La2CrFeO6 (lanthanum chromium iron oxide) [P21/c] | PBE+U | lattice parameter a 5.577 Å | length of lattice vector b 5.631 Å | length of lattice vector c 9.675 Å | β (conventional cell) 125.2 degrees
Mg4CdZnO6 (magnesium cadmium zinc oxide) [P2/m] | DFT (PBEsol) | lattice parameter a 5.286 Å | length of lattice vector b 3.043 Å | length of lattice vector c 7.507 Å | D_calc 5.101 g cm⁻³ | mean nearest-neighbour distance 2.116 Å | β (conventional cell) 90.11 degrees
Cu2AuIn intermetallic [F-43m], pressure: 8 GPa | DFT (PBEsol) | lattice parameter a 6.149 Å | D_calc 12.54 g cm⁻³ | mean nearest-neighbour distance 2.662 Å | minimum first-shell coordination distance d_min of In 2.662 Å | d_max from In to its first coordination shell 2.662 Å | (V − V0)/V0 -5.032 %
21R-SiC [R3m], +3% uniaxial strain along [0001] | DFT (PBEsol) | lattice parameter a 3.073 Å | length of lattice vector c 54.48 Å | D_calc 3.138 g cm⁻³ | mean nearest-neighbour distance 1.893 Å | minimum first-shell coordination distance d_min of Si 1.893 Å | d_max from Si to its first coordination shell 1.938 Å [observed: unstrained SiC (21R, R3m): a = 3.08, c = 52.89 Å; unstrained SiC (6H, P63mc): density 3210 kg/m³ (300 K)]
FeCo6Ni5 [P3m1] | DFT (PBE) | lattice parameter a 2.497 Å | length of lattice vector c 24.33 Å | D_calc 8.887 g cm⁻³ | mean nearest-neighbour distance 2.469 Å
Pt10HgPbSi2 (platinum mercury lead silicide) [Pmmm] | DFT (PBEsol) | lattice parameter a 3.956 Å | length of lattice vector b 7.161 Å | length of lattice vector c 7.909 Å | D_calc 17.90 g cm⁻³ | mean nearest-neighbour distance 2.541 Å | minimum first-shell coordination distance d_min of Pt 2.436 Å
Fe2TlSb2 (iron thallium antimonide) [I4cm] | DFT (PBE) | lattice parameter a 7.040 Å | length of lattice vector c 8.542 Å
ordered GaP0.75Sb0.25 [Amm2], under uniaxial strain of +1.5% in the [100] direction | DFT (PBE) | lattice parameter a 4.074 Å | length of lattice vector b 8.047 Å | length of lattice vector c 11.32 Å | D_calc 4.416 g cm⁻³ | mean nearest-neighbour distance 2.424 Å | minimum first-shell coordination distance d_min of P 2.371 Å